Simulation summary

RPBE gives a LaRh2Ge2(001) slab (space group I4/mmm, No. 139) (remark: on (001), next to Ge and La) a barrier to splitting gaseous H2 in RPBE of 0.87 eV, a transition-state energy for splitting H2 in RPBE of 0.87 eV and an energy of H2's fragments side by side in RPBE of 0.84 eV.

RPBE gives a Hf3CN2(010) slab (space group Immm, No. 71) (remark: on (010), next to C and Hf) a barrier to splitting gaseous H2 in RPBE of 0.61 eV, a transition-state energy for splitting H2 in RPBE of 0.61 eV and an energy of H2's fragments side by side in RPBE of 0.30 eV.

the study of a molecule's splitting in DFT (RPBE, on a path from the gas that only a learned potential relaxed) gives the (0001) surface of DyEr3 (space group P63/mmc) (remark: on (0001)) a barrier to splitting gaseous H2 in RPBE of 0.00 eV.

RPBE gives a ZrZnGa2(111) slab (space group P4/mmm, No. 123) (remark: on (111), next to Zr) a barrier to splitting gaseous H2 in RPBE of 0.31 eV, a barrier to splitting adsorbed H2 in RPBE of 0.59 eV and a transition-state energy for splitting H2 in RPBE of 0.31 eV.

RPBE predicts that a Heusler Co2FeGe(110) slab (remark: on (110), nearest to Fe) has a barrier to splitting gaseous H2 in RPBE of 0.15 eV and a transition-state energy for splitting H2 in RPBE of 0.15 eV.

RPBE predicts that a Sc6O5(10-1) slab (space group C2/m, No. 12) (remark: on (10−1), next to Sc) has a barrier to splitting gaseous H2 in RPBE of 0.598 eV, a transition-state energy for splitting H2 in RPBE of 0.60 eV and an energy of H2's fragments side by side in RPBE of -0.49 eV.

RPBE gives a NiPd2Te2(010) slab (space group Ibam, No. 72) (remark: on (010), next to Pd) a barrier to splitting gaseous H2 in RPBE of 1.69 eV, a transition-state energy for splitting H2 in RPBE of 1.69 eV and an energy of H2's fragments side by side in RPBE of 1.60 eV.

RPBE gives a BiSc2O2(001) slab (space group I4/mmm, No. 139) (remark: on (001), next to Bi and Sc) a barrier to splitting gaseous H2 in RPBE of 0.74 eV and a transition-state energy for splitting H2 in RPBE of 0.74 eV.